DFT results

Task: estimate the r2SCAN molecular dynamics result for one impact of a neutral 5 eV O atom on reconstructed variant of F-bearing amorphous SiO2 (normal incidence at 0 K, aimed 0.1 Å off the highest Si, the path missing an F 0.8 Å above the top by 0.89 Å and an Si 0.4 Å below the top by 0.10 Å, z measured downward from the host's highest atom, negative above it) (remark: one trajectory, not a mean; a learned potential made the glass).
Answer: projectile d_NN (t = 66.5 fs) 1.81 Å, projectile d_NN (t = 92.8 fs) 1.39 Å, projectile d_NN (t = 118.5 fs) 1.47 Å, projectile d_NN (t = 156.3 fs) 1.47 Å and projectile d_NN (t = 198.7 fs) 1.61 Å

Q: What does r2SCAN molecular dynamics give for one impact of a neutral 25 eV Ar atom on (2×1)-reconstructed germanium (100) surface with one chlorine atom bonded to each dimer atom (straight down the normal, aimed 0.71 Å off the Ge atom sitting 2.6 Å below the top and 1.29 Å off the Ge atom sitting 4.0 Å below the top, slab at 0 K, depth measured downward from the host's highest atom, negative above) (remark: one trajectory, not a mean)?
A: The projectile d_NN (t = 1.2 fs) is 3.69 Å, the projectile d_NN (t = 7.1 fs) is 3.22 Å, the projectile d_NN (t = 13 fs) is 2.83 Å, the projectile d_NN (t = 19 fs) is 2.55 Å, the projectile d_NN (t = 25.2 fs) is 2.46 Å and the projectile d_NN (t = 31.4 fs) is 2.57 Å.

Q: What does r2SCAN molecular dynamics give for one impact of a neutral 35 eV Ar atom on reconstructed variant of F-bearing amorphous Al2O3 (incident normally, aim point 0.1 Å from the uppermost atom, F, path passing F 1.3 Å above the top at 0.07 Å and Al at the top at 0.98 Å, slab at 0 K, depth is distance below the host's highest atom, negative above it) (remark: one trajectory, not a mean; a learned potential made the glass)?
A: The projectile d_NN (t = 1 fs) is 3.22 Å, the projectile d_NN (t = 6 fs) is 2.57 Å, the projectile d_NN (t = 11 fs) is 1.94 Å, the projectile d_NN (t = 17.2 fs) is 1.44 Å, the projectile d_NN (t = 18.3 fs) is 1.43 Å and the projectile d_NN (t = 30.9 fs) is 2.50 Å.

Q: What does r2SCAN molecular dynamics give for one impact of a neutral 35 eV Ar atom on bare amorphous InGaZnO4 (incident along the normal, aimed at a point 0.1 Å from the middle of the widest gap between the top atoms, on a line that passes 1.13 Å from O 1.8 Å below the top and 1.83 Å from Zn 2.4 Å below the top, slab at 0 K, depths below the host's highest atom, negative above it) (remark: one trajectory, not a mean; a learned potential made the glass)?
A: The projectile d_NN (t = 1 fs) is 3.31 Å, the projectile d_NN (t = 6 fs) is 2.71 Å, the projectile d_NN (t = 11 fs) is 2.15 Å, the projectile d_NN (t = 16.3 fs) is 1.74 Å, the projectile d_NN (t = 22.1 fs) is 1.77 Å and the projectile d_NN (t = 28.5 fs) is 1.76 Å.

Task: estimate the r2SCAN molecular dynamics result for one impact of a neutral 50 eV Xe atom on bare m-HfO2(-111) surface (target at 0 K, bombarded at normal incidence, line of incidence 0.80 Å from O (1.2 Å below the surface) and 1.59 Å from Hf (1.2 Å below), depth zero at the highest host atom, negative on the vacuum side) (remark: one trajectory, not a mean).
Answer: projectile d_NN (t = 45.7 fs) 1.95 Å, projectile d_NN (t = 51.6 fs) 2.03 Å, projectile d_NN (t = 126.6 fs) 2.66 Å, projectile d_NN (t = 252.4 fs) 2.70 Å, projectile d_NN (t = 404.6 fs) 3.05 Å and projectile d_NN (t = 494.6 fs) 4.29 Å

Task: estimate the r2SCAN molecular dynamics result for one impact of a neutral 25 eV H atom on structurally rearranged amorphous Si3N4 surface bearing NH2 and NH groups (normal incidence, aimed 0.1 Å from the highest Si atom, on a line passing 0.60 Å from H 0.7 Å above the top and 0.66 Å from N at the top, slab at 0 K, depth measured below the host's highest atom, negative above it) (remark: one trajectory, not a mean; a learned potential made the glass).
Answer: projectile d_NN (t = 5.9 fs) 0.98 Å, projectile d_NN (t = 7 fs) 1.00 Å, projectile d_NN (t = 11.2 fs) 1.16 Å, projectile d_NN (t = 15.5 fs) 0.79 Å, projectile d_NN (t = 15.7 fs) 0.77 Å and projectile d_NN (t = 18.1 fs) 1.91 Å

Task: estimate the r2SCAN molecular dynamics result for one impact of a neutral 25 eV Ne atom on bare Si(100)-p(2×2) surface with asymmetric dimers (normal impact, in-plane distance from the aim point 1.79 Å for outermost-layer Si and 0.84 Å for Si at depth 1.4 Å, sample at 0 K, depths referenced to the topmost host atom, negative outward) (remark: one trajectory, not a mean).
Answer: projectile d_NN (t = 0.8 fs) 3.30 Å, projectile d_NN (t = 5.1 fs) 2.77 Å, projectile d_NN (t = 9.3 fs) 2.32 Å, projectile d_NN (t = 13.6 fs) 2.01 Å, projectile d_NN (t = 18.1 fs) 1.84 Å and projectile d_NN (t = 22.9 fs) 1.44 Å